Computed values

The reaction Ru(EtCp)2 → Ru(EtCp)* + EtCp* (Ru(EtCp)2 = bis(ethylcyclopentadienyl)ruthenium) at a full inhibitor layer of ethanol (bound by EtOH → C2H5O* + ½ H2; 6.7 per nm²) on bare W(110) (1.48 nm² cell, gas at 10 Pa) was studied in transition-state theory on rev-vdW-DF2//r2SCAN+rVV10 (remark: not checked against measurements; from a constrained structure, not a true saddle; the final products' energy is unknown; the inhibitors move aside, over an unknown barrier; with estimated vibrations), where its log10(r<sub>net</sub> / s⁻¹) per site at 150 °C, competing reactions neglected equals -84.1, its log10(r<sub>net</sub> / s⁻¹) per site at 250 °C, competing reactions neglected equals -68.4 and its log10(r<sub>net</sub> / s⁻¹) per site at 350 °C, competing reactions neglected equals -57.7.
Within LAK on r2SCAN geometries, an O atom (neighbours Zn at 2.04 Å (which has 5 O), In at 2.10 Å (5 O), In at 2.15 Å (6 O); 3.18 Å from the defect) at an O vacancy (charge +1; the missing O was bonded to 2 In and 1 Zn; nearest metals Zn at 1.7 Å, In at 2.1 Å, In at 2.1 Å, Zn at 2.9 Å and Zn at 3.2 Å) in amorphous ternary oxide containing indium and zinc in a mole ratio of 1 to 2 (remark: not checked against measurements; a learned potential made the glass; this form is never the stable one in HSE06) is found to have an isotropic component of the ¹⁷O hyperfine tensor of -30.8 MHz, a smallest-magnitude principal value of the ¹⁷O hyperfine tensor of -18.2 MHz, a principal value of A(¹⁷O) with the second-largest magnitude of -18.6 MHz and a ¹⁷O hyperfine tensor eigenvalue of greatest magnitude of -55.7 MHz.
the formation of [TiOF(OH)<sub>3</sub>]²⁻ from [TiO(OH)<sub>4</sub>]²⁻ and HF in aqueous solution with release of H<sub>2</sub>O was studied in ωB97M-V/C-PCM//B3LYP-D4 with no outer waters (remark: not checked against measurements, and ωB97M-V/SMD's mean absolute error on binding constants is 8.1 log units), where its log K<sub>eq</sub> at 25 °C equals 14.3.
Pb1 S2 Ta1 (P6<sub>3</sub>/mmc, #194) (after r2SCAN structural relaxation) was studied in LAK + Boltzmann transport with a constant mean free path (remark: the same calculation in r2SCAN missed its lab check; may not be converged; so anisotropic that a polycrystal's value can lie far from the mean), where its low-field Hall coefficient R<sub>0</sub> for H ∥ a at T = 295 K equals 10.7 ×10⁻¹⁰ m³/C, its weak-field ordinary Hall constant at 295 K for a c-axis field (positive if hole-like) equals 5.95 ×10⁻¹⁰ m³/C and its ordinary ⟨R<sub>H</sub>⟩ (295 K, B → 0, orientation average) equals 9.11 ×10⁻¹⁰ m³/C.
NH<sub>2</sub> adsorbed on O-precovered Ir(111) with 7.8 O atoms per nm² (1.03 nm² surface supercell) was studied in rev-vdW-DF2, where its net Bader charge of the adsorbate equals -0.15 e, its work-function difference between the surface with and without the adsorbate equals -0.50 eV and its highest-frequency harmonic mode of the adsorbate equals 3430 cm^-1.
Within RPBE on rescaled rev-vdW-DF2 geometries, H in place of one Mo atom 1.1 Å below the Si-terminated tetragonal MoSi2(112) surface (H sits at the side of the vacancy, whose formation is included) (remark: the same calculation in rev-vdW-DF2 missed its lab check on pure metals; metastable, as the impurity lies lower away from the site) is found to have a substitution energy (H taken from gaseous ½ H2, Mo returned to solid Mo) of 3.15 eV and an energy of the impurity at this site relative to the same kind of site 5.0 Å deep (negative means more stable here) of -0.80 eV.
Within ωB97M-V//r2SCAN+rVV10, O adatom on clean GaN(10-10) (1.01/nm² coverage) (remark: not checked against measurements) is found to have an adsorption energy, defined as E(adsorbate/surface) − E(surface) − E(free adsorbate) of -3.19 eV and an adsorption energy per half O<sub>2</sub> molecule consumed, free O<sub>2</sub> as reference of -0.51 eV.
Within ωB97M-V//ωB97X-D3(BJ), NI⁺ formation from gaseous NI<sub>2</sub>⁺ by neutral loss of I (remark: not checked against measurements; a ground state's spin is unsure; spin-contaminated) is found to have an E<sub>diss</sub> at 0 K of 2.07 eV.
wurtzite Al0.67Sc0.33N with Mg on 4.17% of the cation sites and Si on 4.17% of the cation sites (stress-free, one quasi-random Al28Sc16Si2Mg2N48 cell, single domain) was studied in r2SCAN+rVV10 (remark: not checked against measurements), where its stress-form piezoelectric constant (e33) equals 2.47 C/m², its stress-form piezoelectric constant (e31) equals -0.72 C/m², its stress-form piezoelectric constant (e15) equals -0.26 C/m² and its piezoelectric modulus e<sub>31</sub>,f of a laterally clamped film equals -2.32 C/m².
Au2 Y1 (I4/mmm, #139) was studied in RPBE, where its unit cell dimension a equals 3.7905 Å and its c equals 9.155 Å. In the lab, Au2 Y1 (I4/mmm) shows a = 3.691, c = 8.959 Å (MoSi2 type).
The reaction Li* + F* + CH4(g) → Li vacancy + Li(CH3)(g) + HF(g) at a top Li atom (originally bonded to 5 F) on LiF(100) (1.18 nm² cell) was studied in RPBE//r2SCAN+rVV10 (remark: r2SCAN+rVV10 missed its lab check on which materials etch), where its ΔE<sub>overall</sub> per atom removed equals 5.82 eV.
Within HSE06-D3(BJ)//r2SCAN+rVV10, the reaction Al* + 3 F* + SiCl4(g) → Al vacancy + AlF2Cl(g) + SiFCl3(g) at a top Al atom (originally bonded to 2 O and 2 F) on amorphous Al<sub>2</sub>O<sub>3</sub> with 7.2 F/nm² (surface unit cell of 1.11 nm²) (remark: r2SCAN+rVV10 missed its lab check on which materials etch; one patch of a glass that a learned potential made; the surface is metastable, as it has a lower form) is found to have a ΔE<sub>overall</sub> per atom removed of 2.93 eV.
the gas-phase dissociative ionization e⁻ + AlMe(dmae) → AlMe + dmae⁺ (rearranged) + 2 e⁻ (dmae: 2-dimethylaminoethoxo) was studied in ωB97M-V//ωB97X-D3(BJ) (remark: not checked against measurements), where its reaction threshold energy from thermochemistry at 0 K equals 8.72 eV.
Within rev-vdW-DF2, Cu(iPr-amd) adsorbed on Al-terminated θ-CuAl2(001) precovered with 6.6 CH3 per nm² (1.83 nm² cell, iPr-amd: N,N'-diisopropylacetamidinate) (remark: this method missed its lab check on clean surfaces; the surface itself rearranges; the layer rearranges into a higher form than its reference, and a lower one may exist) is found to have an energy of adsorption (negative = exothermic) of -3.27 eV and an adsorption energy relative to that on the clean surface (positive = destabilized) of 1.04 eV.
An O atom (bonded to 1 In, 1 Ga and 2 Zn at 1.83 to 2.22 Å) in amorphous 2:1:1 indium-gallium-zinc oxide (pristine, quenched model 7) was studied in HSE06 on r2SCAN geometries (remark: such values missed their lab check; a learned potential made the glass), where its ¹⁷O quadrupolar coupling constant C_Q equals 2.19 MHz.
the gas-phase reaction GaI3 + H2O → GaI2(OH) + HI was studied in PBE0-D3(BJ) (remark: not checked against measurements), where its heat of reaction at 298 K (ΔH, negative if exothermic) equals 75.5 kJ mol⁻¹ and its molar reaction entropy Δ_rS_m at 298 K and 1 bar equals 13 J/(mol K).
Solute Fe atoms in Al3 Ti1 (I4/mmm, #139) (chemical potentials bounded by the elemental phases or spontaneous vacancy formation, competing compounds not considered) was studied in PBEsol on r2SCAN geometries (remark: the same calculation in r2SCAN missed its lab check; this route is in doubt), where its equilibrium activation energy for diffusion by the Al vacancy mechanism, relative to its most stable site (Ti-rich limit) equals 2.65 eV and its Al-rich equilibrium activation enthalpy of diffusion via V_Al, with its most stable site as the zero of energy equals 4.83 eV.
The reaction O-Zr(C5H5)(NMe2)2* + H2O + H2O → O-Zr(C5H5)(NMe2)(OH)* + HNMe2 + H2O (co-reactant's ligand exchange; following O-H* + ZrCp(NMe2)3 → O-Zr(C5H5)(NMe2)2* + HNMe2; the grafted Zr is bonded to one O of the surface) on low-cristobalite SiO<sub>2</sub>(101) with 4.9 single silanol groups per square nanometre (surface cell area 1.63 nm²) was studied in transition-state theory on ωB97M-V//r2SCAN+rVV10 (remark: r2SCAN+rVV10 missed its lab check on barriers; a higher saddle may lie on the way; the products lie above the transition state), where its lg(k/s⁻¹), adsorbed state → TS, at 100 °C equals 5.9, its lg(k/s⁻¹), adsorbed state → TS, at 200 °C equals 7.4, its lg(k/s⁻¹), adsorbed state → TS, at 300 °C equals 8.4 and its lg(k/s⁻¹), adsorbed state → TS, at 400 °C equals 9.1.
The oxygen recoil atom in Hf1 O2 (monoclinic baddeleyite structure, axes a < b < c, β = 99°, bonded to 4 Hf, 192-atom cell at 0 K, kicked along [1 0.07 0.37], 61° from pointing at a bonded neighbour, on a line that passes 0.9 Å from the O atom 2.8 Å ahead) was studied in r2SCAN molecular dynamics, where its max. PKA displacement (E<sub>PKA</sub> = 29.7 eV) equals 3.89 Å.
the aqueous oxidation of the Si-Si bond of SiH-Si at a corner of a ten-atom cage cut from silicon and capped with H, as on a (111) face (a cluster model of silicon) by peracetic acid (single-step oxidation in 1 M etchant, 3 extra water molecules treated explicitly) was studied in r2SCAN-D4/SMD//B3LYP-D4 (remark: this method missed its lab check; the change with temperature is unreliable), where its base-10 logarithm of the per-bond Eyring rate in s⁻¹ at 80 °C and an etchant concentration of 1 mol L⁻¹ equals 0.0.
Within r2SCAN+rVV10, atomic N adsorbed on fluorinated anatase TiO2(101), with 5.2 terminal F and 5.2 bridging F per nm² (0.86/nm² coverage) (remark: a bond of the surface opens) is found to have a surface distortion energy of 3.82 eV, an interaction energy between the distorted adsorbate and distorted surface of -4.85 eV, a nonlocal correlation contribution to the adsorption energy (dispersion) of -0.13 eV, a change in zero-point energy upon adsorption of 0.11 eV and a largest harmonic wavenumber of the adsorbed species of 1331 cm^-1.
Within r2SCAN+rVV10//rev-vdW-DF2, Hf(NH)I adsorbed on HfN(100) exposing both Hf and N atoms (remark: the same calculation in rev-vdW-DF2 missed its lab check; the program warned about an electronic state) is found to have an energy of formation from Hf(s), HI(g), NH<sub>3</sub>(g) and H<sub>2</sub>(g) of -3.78 eV.
Within harmonic transition-state theory on r2SCAN+rVV10//rev-vdW-DF2, CCN(a) → C2(a) + N(a) on CoSi(100)-Co/Si (remark: the same calculation in rev-vdW-DF2 missed its lab check on barriers; the energy of spin polarization is rev-vdW-DF2's; the slab's lower magnetic state isn't used) is found to have a log₁₀(k_−1/s⁻¹), reverse step, per site with θ = 1 for each reacting adsorbate, T = 300 °C of 3.6.
a parallel bilayer of MoSe2 in AbA BcB stacking (sites lettered from the bottom, anions in capitals, doped by two symmetric gates, carriers at 300 K, atoms held fixed) was studied in r2SCAN+rVV10 (remark: not checked against measurements; rough if the carriers fill a light pocket), where its E<sub>F</sub> − E<sub>VBM</sub> at a hole doping of 3×10¹³ cm⁻² equals -51 meV, its E<sub>F</sub> − E<sub>VBM</sub> at a hole doping of 1×10¹³ cm⁻² equals 1 meV, its E<sub>F</sub> − E<sub>VBM</sub> at a hole doping of 0.3×10¹³ cm⁻² equals 39 meV, its E<sub>F</sub> − E<sub>C</sub> at n = 0.3×10¹³ cm⁻² equals -64 meV, its E<sub>F</sub> − E<sub>C</sub> at n = 1×10¹³ cm⁻² equals -37 meV and its E<sub>F</sub> − E<sub>C</sub> at n = 3×10¹³ cm⁻² equals -14 meV.
A C atom (in C8H10O2Ru; bonded to 3 C and Ru; one of 2 alike) of reacted tricarbonyl(2,3-dimethylbutadiene)ruthenium (split into C8H10O2Ru (on Mo) and CO (on Mo)) on Mo(110) (clean surface) (adsorption density 0.89 nm⁻²) was studied in r2SCAN on r2SCAN+rVV10 geometries (remark: other products may be lower), where its Bader atomic charge q(C) in the electronic ground state equals -0.07 e and its spread of the C 1s initial-state shifts across like atoms (highest minus lowest) equals 0.12 eV.
Au1 Bi1 Pb2 S3 Te2 (Pmmn, #59) (r²SCAN meta-GGA geometry, axes labelled b, c, a from longest to shortest) was studied in DFT-HSE06 (remark: without dispersion, so weakly bound layers or chains may lie too far apart), where its ρλ along the a axis at constant λ equals 55.4 ×10⁻¹⁶ Ω m², its b-axis ρ₀λ figure of merit in the constant-mean-free-path approximation equals 73.0 ×10⁻¹⁶ Ω m², its resistivity–mean free path product for transport along c, constant-λ approximation equals 26500 ×10⁻¹⁶ Ω m² and its ρ×λ figure of merit (constant mean free path, from the isotropic average of the conductivity tensor) equals 94.3 ×10⁻¹⁶ Ω m².
Within HSE06-D3(BJ)//r2SCAN+rVV10, the reaction O-H* + GaMe3 → O-GaMe2* + CH4 (first ligand exchange) on hydroxylated wurtzite ZnO(0001), with 5.6 bridging OH per nm² (1.08 nm² cell) (remark: r2SCAN+rVV10 missed its lab check on barriers; a more strongly bound state lies off this path; the polar slab has an unscreened field) is found to have an activation barrier relative to the adsorbed state of 1.25 eV.
Within r2SCAN+rVV10, the reaction N-H* + TiBr4 → N-TiBr3* + HBr on a-Si<sub>3</sub>N<sub>4</sub> slab terminated by NH<sub>2</sub> (4.3 nm⁻²) and NH (4.3 nm⁻²) (1.16 nm² surface unit cell) (remark: not checked against measurements; its edge-sharing tetrahedra may be unusually reactive; one patch of a glass that a learned potential made; the slab has a lower form) is found to have a net reaction energy with reactants and products at infinite separation of -0.32 eV.
Within PBEsol on r2SCAN geometries, the model's 48 O atoms bonded to three Hf in the monoclinic HfO2(010) in a stack of TiN(001)/monoclinic HfO<sub>2</sub>(010)/TiN(001) capacitor with excess oxygen (3.7 atoms/nm²) (remark: atoms' shifts narrowly missed their lab check; one small model of the interface; the shift's zero is unsure by a few tenths of an eV) is found to have an avg. initial-state O 1s CLS w.r.t. the average BE 3–5.5 Å from the metal in m-HfO<sub>2</sub>(010) of -0.20 eV, a lower end of the range of initial-state O 1s binding-energy shifts, relative to the line averaged over the region of monoclinic HfO<sub>2</sub>(010) lying 3 to 5.5 Å from the metal of -0.35 eV and an O 1s initial-state CLS, maximum (ref. mean line in m-HfO<sub>2</sub>(010), 3–5.5 Å from metal) of 0.14 eV.
Within HSE06 at r2SCAN's lattice, substitutional B next to substitutional Te in diamond cubic Si (Fd-3m, #227) (charge +1, C3v symmetry, local vibrational mode: the only one, 2-fold degenerate) is found to have an ω<sub>harm</sub> (64-site cell, 1 k-point) of 655 cm^-1.
Substitutional B next to a H interstitial defect in C (Fd-3m, #227) (lowest-energy structure taken separately for each charge) was studied in DFT-r2SCAN (remark: the pair may not be bound), where its lowest principal value of the elastic dipole tensor for q = -2, E<sub>F</sub> = E<sub>VBM</sub> (positive = expansive) equals 8.2 eV, its P<sub>2</sub> (principal elastic dipole components ordered P<sub>1</sub> ≤ P<sub>2</sub> ≤ P<sub>3</sub>, positive = expansive), q = -2, E<sub>F</sub> = E<sub>VBM</sub> equals 8.3 eV and its elastic dipole tensor, max. principal value (q = -2, E<sub>F</sub> at VBM, > 0 for expansion) equals 46.3 eV.
the gas-phase reaction Si(CF3)(OMe)3 → Si(OMe)3 + CF3 was studied in a collision-limit estimate on ωB97M-V//PBE0-D3(BJ) (remark: not checked against measurements), where its log10 of an upper bound on the high-pressure rate constant in s⁻¹ at 200 °C equals -24.9, its log10 of an upper bound on the high-pressure rate constant in s⁻¹ at 300 °C equals -17.1 and its log10 of an upper bound on the high-pressure rate constant in s⁻¹ at 400 °C equals -11.7.